Computed values

crystal; case; theory; remark; result
OH/NH-terminated β-Si3N4(0001) (6.0 and 6.0 nm⁻², respectively); reaction O-H* + AlMe3 → O-AlMe2* + CH4 (first ligand exchange), periodic cell with a 1.50 nm² cross section; HSE06-D3(BJ)//r²SCAN+rVV10; one edge is a state of the slab's back; "calculated gap of the thin slab with its surface states (before the step) 5.02 eV; highest occupied level of the slab (before the step, relative to vacuum) -7.26 eV; lowest unoccupied level of the slab (before the step, relative to vacuum) -2.24 eV; calculated gap of the thin slab with its surface states (at the transition state) 5.01 eV; calculated gap of the thin slab with its surface states (after the step, with any gaseous product gone) 5.01 eV; highest occupied level of the slab (after the step, with any gaseous product gone, relative to vacuum) -6.80 eV"
bare (110) surface of rutile GeO2; etch step NF3(g) → F (on 1 Ge) + NF2 (on 1 O) (NF3 breaking its N-F bond), periodic slab with a lateral area of 1.07 nm²; HSE06-D3(BJ)//r²SCAN+rVV10; sensitive to the slab's thickness; "calculated gap of the thin slab with its surface states (before the step) 3.49 eV; highest occupied level of the slab (before the step, relative to vacuum) -9.17 eV; lowest unoccupied level of the slab (before the step, relative to vacuum) -5.68 eV; calculated gap of the thin slab with its surface states (at the transition state) 1.59 eV; calculated gap of the thin slab with its surface states (with the products adsorbed) 3.54 eV"
dimerized silicon (100)-(2×1) whose dimers each carry one hydrogen atom and one OH group, the latter always on the same side of the row; "reaction O-H* + O-InMe2* → (O)2InMe* + CH4 (later ligand exchange; following O-H* + InMe3 → O-InMe2* + CH4; the grafted In is bonded to one O and one OH of the surface), periodic cell with a 1.18 nm² cross section"; HSE06-D3(BJ)//r²SCAN+rVV10; its k-points omit Γ, so the gap may be too wide; "calculated gap of the thin slab with its surface states (before the step) 1.95 eV; highest occupied level of the slab (before the step, relative to vacuum) -4.96 eV; lowest unoccupied level of the slab (before the step, relative to vacuum) -3.02 eV; calculated gap of the thin slab with its surface states (at the transition state) 1.95 eV; calculated gap of the thin slab with its surface states (after the step, with any gaseous product gone) 1.91 eV; highest occupied level of the slab (after the step, with any gaseous product gone, relative to vacuum) -4.75 eV"
hydroxylated α-cristobalite SiO2(101) (4.9 OH/nm², single silanols); etch step (*CH2)SiF(CH3)2 + HF(g) + H2O(g) → *CH3 + H2O(g) + SiF2(CH3)2(g) (HF breaking the last Si-C back bond, with H2O as the proton's relay), periodic slab with a lateral area of 1.63 nm²; HSE06-D3(BJ)//r²SCAN+rVV10; -; "calculated gap of the thin slab with its surface states (before the step) 7.31 eV; highest occupied level of the slab (before the step, relative to vacuum) -8.32 eV; lowest unoccupied level of the slab (before the step, relative to vacuum) -1.01 eV; calculated gap of the thin slab with its surface states (at the transition state) 6.56 eV; calculated gap of the thin slab with its surface states (after the step, with any gaseous product gone) 7.49 eV; highest occupied level of the slab (after the step, with any gaseous product gone, relative to vacuum) -8.80 eV"
bare (10-10) surface of AlN; "etch step *NH2 + *NH → *N + NH3(g) (NH3 forming from NH2 and a neighbouring NH; once the site has reacted with 3 HBr), periodic slab with a lateral area of 0.93 nm²"; r²SCAN+rVV10; -; "calculated gap of the thin slab with its surface states (at the transition state) 2.87 eV; calculated gap of the thin slab with its surface states (after the step, with any gaseous product gone) 2.45 eV"
(2×1) Si0.5Ge0.5(100) with one chlorine atom chemisorbed on each atom of the surface dimers; "etch step (*Ge)2GeCl2 → the surface without it + GeCl2(g) (GeCl2 leaving; once the site has reacted with 1 HCl), at the Ge that starts bonded to Cl at 2.17, Cl at 2.18, Ge at 2.45 and Ge at 2.46 Å, whose 2.45 Å bond breaks, whose 2.46 Å bond breaks, 1.22 nm² cell"; r²SCAN+rVV10; "includes the strain of a crowded layer; its k-points omit Γ, so the gap may be too wide; one random arrangement of the alloy"; "calculated gap of the thin slab with its surface states (before the step) 1.51 eV; calculated gap of the thin slab with its surface states (after the step, with any gaseous product gone) 0.63 eV"
bare MgO(100); etch step CF3I(g) → CF3 (on 2 Mg and 1 O) + I (on 2 Mg), with the surface's Mg-O parted (CF3I breaking its C-I bond), 1.41 nm² cell; HSE06-D3(BJ)//r²SCAN+rVV10; -; "calculated gap of the thin slab with its surface states (before the step) 4.87 eV; highest occupied level of the slab (before the step, relative to vacuum) -6.11 eV; lowest unoccupied level of the slab (before the step, relative to vacuum) -1.24 eV; calculated gap of the thin slab with its surface states (at the transition state) 2.07 eV; calculated gap of the thin slab with its surface states (with the products adsorbed) 3.25 eV"
a-InGaZnO4 at a surface coverage of 6.9 OH/nm²; reaction O-H* + Zr(NEtMe)4 → O-Zr(NEtMe)3* + HNEtMe (first ligand exchange), periodic cell with a 1.16 nm² cross section; HSE06-D3(BJ)//r²SCAN+rVV10; one patch of a glass that a learned potential made; "calculated gap of the thin slab with its surface states (before the step) 3.00 eV; highest occupied level of the slab (before the step, relative to vacuum) -6.68 eV; lowest unoccupied level of the slab (before the step, relative to vacuum) -3.68 eV"
monoclinic HfO2(001) hydroxylated to 7.6 bridging OH/nm²; "reaction O-AlMe(OiPr)* + H2O → O-Al(OH)(OiPr)* + CH4 (co-reactant's ligand exchange; following O-H* + AlMe2(OiPr) → O-AlMe(OiPr)* + CH4; the grafted Al is bonded to two O and one OH of the surface), periodic cell with a 1.06 nm² cross section"; HSE06-D3(BJ)//r²SCAN+rVV10; -; "calculated gap of the thin slab with its surface states (before the step) 5.29 eV; highest occupied level of the slab (before the step, relative to vacuum) -7.13 eV; lowest unoccupied level of the slab (before the step, relative to vacuum) -1.83 eV; calculated gap of the thin slab with its surface states (after the step, with any gaseous product gone) 5.77 eV; highest occupied level of the slab (after the step, with any gaseous product gone, relative to vacuum) -7.52 eV; lowest unoccupied level of the slab (after the step, with any gaseous product gone, relative to vacuum) -1.75 eV"
bare (110) surface of GaAs; etch step COF2(g) → COF (on 1 As) + F (on 1 Ga) (COF2 breaking its C-F bond), periodic slab with a lateral area of 1.35 nm²; HSE06-D3(BJ)//r²SCAN+rVV10; "its k-points omit Γ, so the gap may be too wide; the saddle covers only a later part of the step"; calculated gap of the thin slab with its surface states (at the transition state) 2.03 eV
H-terminated 4H-SiC(0001) (one H per surface Si atom); etch step (*C)3Si• + ClF3(g) → (*C)3SiF + ClF2(g) (the dangling bond taking F from ClF3), periodic slab with a lateral area of 0.98 nm²; HSE06-D3(BJ)//r²SCAN+rVV10; "a structure isn't fully relaxed; on the hexagonally stacked one of this polytype's two terraces"; "calculated gap of the thin slab with its surface states (after the step, with any gaseous product gone) 3.42 eV; highest occupied level of the slab (after the step, with any gaseous product gone, relative to vacuum) -6.71 eV; lowest unoccupied level of the slab (after the step, with any gaseous product gone, relative to vacuum) -3.29 eV"
bare wurtzite ZnO(10-10); "etch step *OH + *OH → *O + H2O(g) (H2O forming from OH and a neighbouring OH; once the site has reacted with 2 HF), 1.34 nm² cell"; HSE06-D3(BJ)//r²SCAN+rVV10; the initial surface may have a lower form; "calculated gap of the thin slab with its surface states (before the step) 2.53 eV; highest occupied level of the slab (before the step, relative to vacuum) -7.05 eV; lowest unoccupied level of the slab (before the step, relative to vacuum) -4.51 eV"